Computed values

## Ag5Sc2F12 (C2/m)
HSE results
theoretical band gap: 1.68 eV

## Rb2KUCl8 (P2/m, #10)
r²SCAN+U results
sizes of spin moments (with spin-orbit coupling, U): 1.02 μB
net spin moment (with spin-orbit coupling): 0.93 μB per formula unit

## PdGaSb (F-43m, #216), Sb-121 Moessbauer spectrometry
r²SCAN results
isomer shift against InSb (Sb): -0.84 mm/s
quadrupole coupling (Sb): 0.00 mm/s

## Ca3ScHf2P6 (C2/m, #12)
r²SCAN results
electrons per atom (filled shells, Sc 3d): 1.7
electrons per atom (filled shells, Hf 5d): 2.8
electrons per atom (filled shells, P 3p): 4.3
band centre from the Fermi level (filled shells, P 3p): -1.93 eV

## Rb3EuF7 (Cm)
r²SCAN results
energy of formation: -3.08 eV per atom

## Ca2CoNi2As3 (Immm, #71)
r²SCAN results
theoretical band gap: 0.00 eV

## Ba6N3H2Cl (P-3m1, #164)
r²SCAN+rVV10 results
mean electron mass: 0.80 electron masses

## MgAl2Si6O16 (P1, #1)
r²SCAN+SOC results
valence spin splitting: 1 meV
conduction spin splitting: 0.00 meV

## CaBi4 (C2/c, #15)
r²SCAN+rVV10 results
field gradient Vzz (Ca): -0.85 ×10²¹ V/m²
field gradient's asymmetry (Ca): 0.45
quadrupole coupling size (Ca): 0.841 MHz
highest NQR line (Ca): 0.176 MHz

## Rb4AuO4 (I4/m, #87)
r²SCAN results
effective density of valence states at 300 K: 3.9e+20 per cm³
distance to the next valence band of its spin: 0.00 eV
distance to the valence top of the other spin: 0.16 eV

## Y3S2 (R-3m, #166)
r²SCAN results
mean Bader charge (Y): 1.13 e
mean Bader charge (S): -1.70 e

## Rb2LiFeH6 (P-3m1)
r²SCAN results
energy above hull: 0.0 meV/atom
cohesive energy: 2.45 eV/atom
density: 2.78 g/cm³

## Hf3Co8Zn (R3m, #160)
r²SCAN results
site moments (Zn): -0.03 μB

## SrZnGa2Al (I-4m2, #119)
r²SCAN results
bulk modulus: 62 GPa

## Mg2SnBi (Cmcm, #63)
HSE results
theoretical band gap: 0.00 eV

## TiAuIn (P63/mmc, #194)
r²SCAN results
absorption of a small sphere in water (400 to 700 nm): 13 μm²/μm³
absorption of a small sphere in water (700 to 1350 nm): 6.1 μm²/μm³

## Ba10Y5Cu15O33 (P-1, #2)
r²SCAN results
volume: 13.9 Å³ per atom

## AgZnGa6 (C2/m)
r²SCAN results
unscreened plasma energy of free electrons: 6.64 eV
least unscreened plasma energy over polarisations: 5.70 eV
lowest plasmon: 13.35 eV
plasmonic quality −ε1/ε2 at 633 nm: 0.98
sunlight absorbed by an opaque piece: 19 %
daylight through a 10 nm film: 11 %

## C6H10O2S (Pnma, #62)
r²SCAN+rVV10 results
mean Bader charge (C): -0.06 e
mean Bader charge (H): 0.05 e
mean Bader charge (O): -1.37 e
mean Bader charge (S): 2.57 e

## Mn3Fe3Si2 (R3m, #160)
r²SCAN results
net moment: 0.00 μB per atom

## Li3NbO4 (C2/m)
r²SCAN results
nearest neighbours (Nb–O): 1.93 Å
nearest neighbours (Li–O): 1.99 Å

## HfMoSi (Pnma, #62)
r²SCAN results
permittivity at 633 nm (ε1): 7.9
permittivity at 633 nm (ε2): 22

## KTbMo2O8 (Pbcn, #60)
r²SCAN results
remark: 4f levels left out
theoretical least direct gap: 3.96 eV

## SrIrAl2 (R-3m, #166)
r²SCAN results
elastic constant (C11): 218 GPa
elastic constant (C12): 64.4 GPa
elastic constant (C13): 14.5 GPa
elastic constant (C33): 115 GPa
elastic constant (C44): 23.2 GPa
elastic constant (C14): 17.4 GPa